First-principles data

a shorted FeCAP made of (001)-oriented Pca21 ZrO2 and (111)-oriented, titanium-terminated TiN electrodes (8 cation planes thick, rock-salt TiN strained to fit the film, abrupt single-domain model, polarization counted from cubic fluorite, with 1/2 O removed and 1/2 F added for each outermost cation at its top interface, polarized toward the top interface, planes counted from the interface that the polarization points away from) was studied in r2SCAN+rVV10 (remark: not checked against measurements), where its mean cation Bader charge in cation plane 1 equals 2.22 e, its mean cation Bader charge in cation plane 2 equals 2.67 e, its mean cation Bader charge in cation plane 3 equals 2.68 e, its mean cation Bader charge in cation plane 4 equals 2.68 e, its mean cation Bader charge in cation plane 5 equals 2.68 e and its mean cation Bader charge in cation plane 6 equals 2.68 e.